Computed values

[DFT (r2SCAN)] NiRhCuAl [Pmm2] (remark: doubtful: it includes the strain energy of another functional's geometry): energy of mixing from Ni2CuAl and Rh2CuAl in the Pmm2 structure = 34.16 meV/atom